Calculated properties

formula & symmetry & system & method & remark & result \\
\hline
Y6In2NO & Fm-3m & - & SevenNet-l3i5 (machine-learned potential) & - & G_VRH 35.38 GPa; VRH Young's modulus 93.12 GPa; single-crystal elastic constant C11 126.5 GPa; single-crystal elastic constant C12 63.23 GPa; single-crystal elastic constant C44 38.11 GPa; νH 0.316 \\
PdBr3 & C2/m & two-dimensional crystal, 2 layers & r2SCAN+D3(BJ) & - & mean nearest-neighbour (NN) spacing 2.513 Å; thickness d from the bottommost to the topmost atom 8.612 Å; avg. interlayer spacing 5.709 Å \\
Ca2Ga2O5 & Ima2 & P_Ga defect (6-fold site), 1 in 8 & HSE & - & unit cell dimension a 14.46 Å; b-axis lattice constant 5.669 Å; lattice parameter c 5.460 Å; doped-site bond distance d_avg, averaged over the 6 nearest neighbours 2.160 Å; lattice volume change on a per-atom basis 2.686 % \\
Hg2Mg3ZnSSe5 & Cm & - & HSE12 & doubtful: it includes the strain energy of another functional's geometry & Hg2Zn4SSe5–Hg2Mg4SSe5 mixing energy (Cm endmembers as reference) 2.592 meV/atom \\
LaGa6Al & P4/mmm & Sn_Ga defect (next to 2 Al and 3 Ga), 1 in 24 & SOGGA & - & near-Fermi-level density of states (DOS, window half-width ≈ 0.4 eV) 0.356 states/eV per atom \\
PtPdNi2 & R3m & - & SevenNet-0 (machine-learned potential) & - & G_VRH 60.49 GPa; VRH Young's modulus 165.3 GPa; single-crystal elastic constant C11 298.5 GPa; single-crystal elastic constant C12 174.6 GPa; single-crystal elastic constant C13 140.4 GPa; single-crystal elastic constant C33 352.8 GPa \\
TiSn4S5Se5 & - & neutral Se vacancy (site 4 of 5) in a sheet, 30-atom cell, from the pure elements & HSE & - & ΔEf 1.30 eV \\
AlB3P2As2 & P3m1 & - & GGA-PBEsol & - & atomic volume 14.4 Å³/atom \\